Computed values

r2SCAN+rVV10 gives orthorhombic Li$_{4}$Mg$_{3}$In$_{4}$Cl$_{14}$ (space group #65) a calculated electronic band gap of 3.45 eV.
DFT-HSE06 predicts that tetragonal Ga$_{3}$AsP$_{2}$ (space group #119) has a calculated electronic band gap of 2.13 eV.
r2SCAN+rVV10 gives orthorhombic NaAgO$_{2}$ (space group #62) an E$_{form}$ of -0.80 eV per atom.
DFT-r2SCAN gives rhombohedral Li$_{2}$Zr$_{2}$NbN$_{4}$ (space group #166) an E$_{form}$ of -1.41 eV per atom.
LAK gives tetragonal CuCdAsSe$_{4}$ (space group #82) a calculated minimum direct gap minus fundamental gap with the LAK functional of 0.00 eV.
DFT-r2SCAN gives CaZnGeO4 (space group I-4) an E$_{form}$ of -2.19 eV per atom.
DFT-r2SCAN gives orthorhombic Mo$_{4}$Ni$_{3}$Al$_{5}$B$_{4}$ (space group #25) an E$_{form}$ of -0.52 eV per atom.
PBE0 predicts that triclinic Mg$_{5}$CdTe$_{2}$O$_{12}$ (space group #1) has a calculated electronic band gap of 5.23 eV.
r2SCAN+rVV10 predicts that orthorhombic YBiO$_{2}$Br$_{2}$ (space group #51) has a net magnetization of 0.00 μB/atom.
DFT-r2SCAN predicts that hexagonal Yb$_{3}$AuHg$_{2}$Cd$_{3}$ (space group #189) has a ρ$_{calc}$ of 11.15 g/cm3, an energy relative to competing phases of 9 meV atom⁻¹, an atomisation energy per atom of 2.06 eV per atom and a DOS(E$_{F}$) of 0.97 per eV per atom.
DFT-r2SCAN gives SrAgCd (space group Imm2) a calculated electronic band gap of 0.00 eV.
DFT-PBEsol gives trigonal Sc$_{2}$Rh$_{3}$In (space group #164) a volume per atom of 16.1 Å^3/atom.
r2SCAN+rVV10 predicts that Cs3Ge2Cl7 (space group I4/mmm) has a calculated electronic band gap of 1.36 eV.
DD-r2SCANH gives K2NaBP2 (space group C2/m) a calculated electronic band gap of 3.35 eV.
r2SCAN+rVV10 gives orthorhombic As$_{4}$S (space group #51) an effective mass of electrons of 0.28 m0.
As measured, HCl (Cmc21) has a density of 1.507 g/cm³ (rhombic, 81 K). DFT-r2SCAN predicts that HCl (space group Cmc21) has a ρ$_{calc}$ of 1.53 g/cm3, an energy relative to competing phases of -531 meV atom⁻¹ and an atomisation energy per atom of 2.40 eV per atom.